First-principles data

TaAu3Ni in C2/c; N12 (remark: doubtful: it includes the strain energy of another functional's geometry); formation energy -0.02 eV per atom
tetragonal cerium disilicide in I4<sub>1</sub>/amd; r2SCAN; density of states within about 0.2 eV of the Fermi level 1.498 states/eV per atom
hexagonal nitrogen in P6<sub>3</sub>/mmc; LDA; volume 17.8 Å³ per atom
hexagonal ScGaO<sub>3</sub> in P6<sub>3</sub>/mmc, on the lattice of ScInO3; LDA; mean electron effective mass 0.24 electron masses
tetragonal Pt<sub>4</sub>Ni<sub>5</sub> in I4/m; r2SCAN; volume 13.1 Å³ per atom
rhombohedral In<sub>4</sub>NPSb<sub>2</sub> in R3m, +3% biaxial strain in the (0001) plane, other dimensions held; r2SCAN; density of states within about 0.2 eV of the Fermi level 0.122 states/eV per atom; energy relative to the unstrained cell 16.56 meV/atom; mean in-plane stress, positive in tension 3.147 GPa
CaRuO4 in I41/amd, -1% biaxial strain in the (001) plane; r2SCAN; net magnetic moment 0.00 μB per atom
Cd3Be5S4Se4 in P3m1; PBEsol; mean electron effective mass 0.21 electron masses
rock-salt yttrium nitride, -1% biaxial strain in the (111) plane; WC (remark: doubtful: the gap is so narrow that the bands may be crossed or inverted); calculated band gap 0.05 eV [experiment: unstrained YN (Fm-3m): band gap = 1.5 eV]
Ta8Nb3 in C2/m; WC; density of states within about 0.4 eV of the Fermi level 1.365 states/eV per atom
rhombohedral NbCo<sub>3</sub>Si<sub>4</sub> in R3; HSE06; calculated band gap 0.00 eV
tetragonal GaBN<sub>2</sub> in P-4m2, -1% uniaxial strain along [110]; PET-MAD-S 1.6+D3(BJ) (machine-learned potential); volume 8.3 Å³ per atom
elpasolite Cs<sub>2</sub>NaYbCl<sub>6</sub>; r2SCAN+rVV10 (remark: 4f levels left out); calculated smallest direct gap 5.945 eV
hexagonal scandium antimonide in P6<sub>3</sub>/mmc, started as wurtzite; LDA; density of states within about 0.2 eV of the Fermi level 0.130 states/eV per atom; shear modulus (Hill average) 11.13 GPa; Young's modulus (Hill average) 31.38 GPa; energy relative to the rocksalt structure 281.1 meV/atom; Poisson's ratio (Hill average) 0.409
orthorhombic Co<sub>2</sub>PdSiO<sub>4</sub> in Fmm2, +1.5% biaxial strain in the (001) plane; PBEsol; calculated band gap 0.00 eV
MgZnO2 in Pna21; PBEsol; calculated band gap 2.06 eV [experiment: Mg0.5Zn0.5O (alloy): band gap = 4.5 eV (film)]
tetragonal Ag<sub>4</sub>In<sub>3</sub> in I4/mmm, at 10 GPa; SOGGA (remark: doubtful); density of states within about 0.2 eV of the Fermi level 0.262 states/eV per atom
RbKAuAs in P21/m; SOGGA (remark: doubtful); hole mass (harmonic mean over directions) 1.444 m_e
hexagonal La<sub>3</sub>CuZrS<sub>7</sub> in P6<sub>3</sub>, -1.2% biaxial strain in the (10-10) plane; HISS; mean electron effective mass 0.66 electron masses
tetragonal HfZnPd<sub>6</sub> in P4/mmm; PBEsol; formation energy -0.61 eV per atom
ilmenite-type zinc metastannate in R-3; PBEsol; volume 11.5 Å³ per atom
TaNb2Mo8 in C2/m, +2% biaxial strain in the (001) plane; PBEsol; volume 16.2 Å³ per atom
monoclinic W<sub>3</sub>CrO<sub>12</sub> in Cm, at 20 GPa; PBEsol (remark: doubtful); mean electron effective mass 0.90 electron masses
monoclinic C<sub>4</sub>HAs<sub>5</sub> in P2<sub>1</sub>/c; HSE06+D3(BJ); calculated smallest direct gap 1.332 eV; hole mass (harmonic mean over directions) 1.069 m_e